Simulation summary

Formula & Case & Theory & Remark & Result \\
\hline
ZrSeTe & isolated sheet, bilayer, 180° twist, Se on top of Se & LDA+SOC & - & N(E) within ~0.2 eV of E$_F$ 0.289 states/eV per atom \\
NbSe$_2$ & isolated sheet, parallel-stacked bilayer, Se on top of Se & LDA & - & N(E) within ~0.2 eV of E$_F$ 0.894 states/eV per atom \\
GaCBr & sheet & PBE+D3(BJ) & doubtful & N(E) within ~0.2 eV of E$_F$ 0.135 states/eV per atom \\
NbS$_2$ & isolated sheet & r2SCAN+rVV10 & - & N(E) within ~0.2 eV of E$_F$ 0.873 states/eV per atom \\
TaS2 & sheet, two layers, parallel, S over S & PBEsol & - & N(E) within ~0.2 eV of E$_F$ 0.745 states/eV per atom \\
Ti$_2$Te$_2$P & isolated sheet & SCAN & - & N(E) within ~0.2 eV of E$_F$ 0.409 states/eV per atom \\
CrSe$_2$ & isolated sheet, bilayer, parallel stacking, Se over Cr & rVV10 & - & N(E) within ~0.2 eV of E$_F$ 0.757 states/eV per atom; spin polarization P close to the Fermi level 79.91 %; largest atomic spin magnetic moment 2.360 μB; adhesion energy between the two layers 0.448 J m⁻² \\
SnSTe & isolated sheet, parallel-stacked bilayer, Te on top of Te & optB86b-vdW & - & N(E) within ~0.2 eV of E$_F$ 0.408 states/eV per atom; adhesion energy between the two layers 0.363 J m⁻² \\
ZrCl & isolated sheet & PBE+D3(BJ) & doubtful & N(E) within ~0.2 eV of E$_F$ 0.243 states/eV per atom \\
IrO2 & sheet, two layers, turned 180°, O over a deeper O & LDA & - & N(E) within ~0.2 eV of E$_F$ 0.823 states/eV per atom; adhesion energy between the two layers 0.488 J m⁻² \\
HfSTe & sheet & PBE & - & N(E) within ~0.2 eV of E$_F$ 0.223 states/eV per atom \\
VSSe & isolated sheet, bilayer, 180° twist, Se on top of Se & PBE+D3(BJ) & - & N(E) within ~0.2 eV of E$_F$ 0.615 states/eV per atom; spin polarization P close to the Fermi level -0.18 %; largest atomic spin magnetic moment 0.525 μB \\
Cr$_2$S$_2$Se & isolated sheet, parallel-stacked bilayer, S on top of S & LDA & - & N(E) within ~0.2 eV of E$_F$ 0.767 states/eV per atom; spin polarization P close to the Fermi level 22.75 %; largest atomic spin magnetic moment 1.911 μB \\
CdSiSeTe$_2$ & isolated sheet, 180°-twisted bilayer, Te-on-Se stacking & rev-vdW-DF2 & doubtful & N(E) within ~0.2 eV of E$_F$ 0.389 states/eV per atom \\
NbSSe & isolated sheet, bilayer, parallel stacking, Se over Nb & rSCAN & - & N(E) within ~0.2 eV of E$_F$ 0.860 states/eV per atom \\
VTe$_2$ & isolated sheet, bilayer, parallel stacking, Te over V & LDA & - & N(E) within ~0.2 eV of E$_F$ 0.903 states/eV per atom; largest atomic spin magnetic moment 0.003 μB \\